{"formula": "HfRhCoGa", "sg": "F-43m", "case": "+2.4% shear strain between [110] and [001]", "xc": "GGA-PBEsol", "magnetic moment [μB/atom]": 0.22}
{"formula": "A15 Ta3Au", "sg": "Pm-3n", "xc": "OFR2", "density of states within about 0.2 eV of the Fermi level [states/eV per atom]": 1.409}